Crystal & Space group & Case & Functional & Result \\
\hline
Ti3ZnCN & P-3m1 & neutral B interstitial, 48-atom cell & DFT-r2SCAN & DOS near E_F (about ±0.4 eV) 0.421 states/eV per atom \\
Zr3N & R-3c & (10-10) surface, 8.1 Å film & DFT-r2SCAN & work function 3.04 eV \\
β-zinc molybdate & - & Mg replacing Mo, 1/4 substitution & DFT-PBEsol & total spin moment per cell 4 Bohr magnetons; largest local spin magnetic moment μ_spin 0.704 Bohr magnetons \\
La8AgSn2 & C2/m & - & DFT-r2SCAN & ΔE_f -0.42 eV per atom \\